Within rev-vdW-DF2, AlH3(N(CH3)3) adsorbed on Al-terminated Al3Ta(110) precovered with 17.9 Ta per nm² (A = 1.4 nm²) (remark: this method missed its lab check on clean surfaces; a bond is so stretched that an adsorbate may be little more than its pieces; an adsorbed state may be short-lived; it may split as it lands) is found to have an adsorption energy (negative if bound) of -4.16 eV and a change in adsorption energy from the clean surface (positive if weaker) of -2.56 eV.
Within r2SCAN+rVV10//rev-vdW-DF2, the reaction Ni(EtCp)2* → Ni(EtCp)* + (EtCp)* on Ni/Si-terminated NiSi(111) precovered with 2.6 Si per nm² (A = 1.54 nm²) (remark: the same calculation in rev-vdW-DF2 missed its lab check on clean surfaces' barriers; DFT didn't follow the whole path) is found to have an activation barrier from the adsorbed reactant of 1.37 eV and an energy of the transition state relative to the gas-phase reactant of -0.39 eV.